First-principles data

r2SCAN run on orthorhombic Ni₃Rh₂ (Immm, orthorhombic), (015) surface finished: WF = 4.92 eV
r2SCAN run on cubic Ce₆Pd₁₆Al₇ (Fm3̄m, cubic) finished: ΔEf = -0.84 eV per atom